{"formula": "Rb4Al3GaSi2Ge2", "sg": "Imm2", "xc": "SCAN", "remark": "doubtful: it includes the strain energy of another functional's geometry", "mixing enthalpy with respect to P-6m2 Rb2Ga2SiGe and P-6m2 Rb2Al2SiGe [meV per atom]": -0.181}